Simulation summary

| formula | symmetry | theory | real part of the relative permittivity at 633 nm | Im(ε) at 633 nm |
|---|---|---|---|---|
| Ti₃AuO | Pm3̄m | DFT (r2SCAN) | 1.4 | 21 |
| CuAuZn | I4mm | DFT (r2SCAN) | -17 | 5.7 |
| Y₃ScSb₂ | Immm | r2SCAN+rVV10 | 4.3 | 8.7 |
| BaPd₄Ga₄ | I4/m | DFT (r2SCAN) | -8.7 | 15 |
| La₁₂ScAl₃ | P4/mmm | DFT (r2SCAN) | -16 | 27 |
| CaAuP | P63/mmc | DFT (r2SCAN) | 20 | 17 |
| BaY2Si6 | P6/mmm | DFT (r2SCAN) | -17 | 16 |
| PtAg₆Au | P4/mmm | DFT (r2SCAN) | -12 | 8.0 |
| Np2N | P-3m1 | DFT (r2SCAN) | 8.5 | 22 |
| MnPd₂Cu | Fm3̄m | DFT (r2SCAN) | -8.0 | 17 |
| Sr₂MgAu₂Zn | Ibam | DFT (r2SCAN) | -6.3 | 13 |
| Y2Au | Pnma | DFT (r2SCAN) | -1.2 | 18 |
| Ca₄IrGa | C2/c | DFT (r2SCAN) | -6.3 | 12 |
| Ca₂PdAlO₆ | P2₁/c | DFT (r2SCAN) | 7.2 | 0.51 |
| La₂Ir₂In | Immm | DFT (r2SCAN) | 2.3 | 15 |
| La₄SbTe₇ | P4̄m2 | r2SCAN+rVV10 | 6.4 | 3.8 |
| CaPt2InGe | P4/nmm | DFT (r2SCAN) | -10 | 13 |
| La₃Au₂Al₄ | C2/m | DFT (r2SCAN) | -2.5 | 19 |
| ZrPd₅Si | P4/mmm | DFT (r2SCAN) | 13 | 31 |
| SrAgGa₂ | R3̄m | DFT (r2SCAN) | -4.6 | 9.5 |
| Ti5S4 | I4/m | DFT (r2SCAN) | -0.86 | 16 |
| Pd₆BiTe | P4/mmm | DFT (r2SCAN) | -5.8 | 31 |
| Y₄BiSe₃ | Cmmm | r2SCAN+rVV10 | 0.86 | 5.7 |
| Nb₂WSeS₅ | Cm | r2SCAN+rVV10 | 10 | 0.98 |
| Rh₅In₄Sn | P4/mmm | DFT (r2SCAN) | 1.9 | 14 |
| CrFeCoSi | F4̄3m | DFT (r2SCAN) | 21 | 21 |
| La₂IrPdAg | P4/nmm | DFT (r2SCAN) | 1.8 | 20 |
| Ca₂Cu₂Ge | C2/c | DFT (r2SCAN) | -4.9 | 19 |
| LaNi₄Sn | Cmmm | DFT (r2SCAN) | -9.3 | 18 |
| Ca₄NiZn₃ | Pmm2 | DFT (r2SCAN) | -9.3 | 10 |
| Li₂₃Sr₆ | Fm3̄m | DFT (r2SCAN) | -8.8 | 1.7 |
| Ca₄Ga₂N | I4₁/amd | DFT (r2SCAN) | 3.8 | 17 |